Computed values

compound, space group, method, average volume per atom [A^3/atom]
La2Mn3ZnGe4, P-4m2, r²SCAN, 19.7